Compound, Symmetry, Theory, Density of states at the Fermi energy [per eV per atom]
Zn3Y2Ge4, No. 64, r2SCAN, 0.31
CaPd2P2, P4/mmm, r2SCAN, 0.32
InPdCoSc, No. 216, r2SCAN, 0.33
Fe4CaSr3O12, No. 38, r2SCAN+U, 0.12